We ran G0W0@ωB97X-D3(BJ)//ωB97X-D3(BJ) on gaseous SiPh(OMe)2 (name: dimethoxo(phenyl)silicon) (remark: not checked against measurements) and found that its binding energy of occupied level 25, counted from the highest, with levels of like energy grouped is 23.4 eV, its binding energy of occupied level 26, counted from the highest, with levels of like energy grouped is 26.1 eV, its binding energy of occupied level 27, counted from the highest, with levels of like energy grouped is 31.0 eV and its binding energy of occupied level 28, counted from the highest, with levels of like energy grouped is 31.4 eV.

We ran G0W0@ωB97X-D3(BJ)//ωB97X-D3(BJ) on gaseous Ni(dmae)2 (name: bis(2-dimethylaminoethoxo)nickel) (remark: not checked against measurements) and found that its binding energy of occupied level 25, counted from the highest, with levels of like energy grouped is 23.1 eV, its binding energy of occupied level 26, counted from the highest, with levels of like energy grouped is 23.4 eV, its binding energy of occupied level 27, counted from the highest, with levels of like energy grouped is 28.3 eV and its binding energy of occupied level 28, counted from the highest, with levels of like energy grouped is 29.3 eV.